First-principles data

Calculations on BaPbZr2O6 (Pmm2) (+3% biaxial strain in the (100) plane) with DFT-PBE yield a computed smallest direct gap of 3.547 eV. With DFT (LDA), we obtain for HfZrSe₂Te₂ (P-3m1) (+1.5% biaxial strain in the (0001) plane) a density of states within about 0.2 eV of the Fermi level of 0.257 states/eV per atom. With DFT-r2SCAN, we obtain for AuScPb2 (Fm-3m) a density of states within about 0.2 eV of the Fermi level of 0.810 states/eV per atom and a mean Fermi velocity of 5.154 10⁵ m/s. Calculations on RbSnF3 (Pm-3m) with DFT-PBE yield a lowest optical phonon at the zone centre (negative if imaginary) of -171.7 cm⁻¹. With DFT-PBEsol, we obtain for InFeO3 (P63/mmc) (-3% biaxial strain in the (0001) plane) a strain normal to the (0001) plane of 2.699 %. Calculations on Ba₂LaRuO₆ (P-1) (+2% uniaxial strain along [100]) with HSE06@PBE yield a net moment of 0.3 μB/atom. Calculations on RePdAs (P31m) with LAK yield a density of states within about 0.2 eV of the Fermi level of 0.779 states/eV per atom. Calculations on delta-MgB₂H₈ (+1% biaxial strain in the (100) plane, other dimensions held) with HSE06@PBE yield a computed smallest direct gap of 6.675 eV. Calculations on InGa3P3As (Cm) with DFT-PBE yield an energy of formation of -0.3 eV/atom. With BLYP, we obtain for Se₂MoO₉ (P-3m1) (remark: without LO-TO splitting) a top optical phonon of 737 cm-1. With PET-MAD-S 1.6 (machine-learned potential), we obtain for Ga₃Al₄PAs₆ (Cm) a volume of 23 Å³/atom. Calculations on AlGa3B4N4As4 (P-6m2) with PBE+D3(BJ) yield an energy of formation of 0.1 eV/atom. Calculations on NaCl-type HgTe (at 0.5 GPa) with DFT-r2SCAN yield a density of 9.715 g/cm³, a mean distance to the nearest neighbour of 3.038 Å and a shortest distance from Hg to another atom of 3.038 Å. Measurements on HgTe (F-43m) at ambient pressure find a density of 8.17 g/cm³. With DFT-PBEsol, we obtain for ordered Hf₀.₇₅Zr₀.₂₅O₂ (Amm2) (-0.8% uniaxial strain along [100]) a volume of 11 Å³/atom. With DFT-PBE, we obtain for a sheet of Sn2SSe a lowest optical phonon at the zone centre (negative if imaginary) of -70.30 cm⁻¹. Calculations on LiAgSbNi3O8 (R3m) with PET-OMat-S (machine-learned potential) yield a volume of 11 Å³/atom.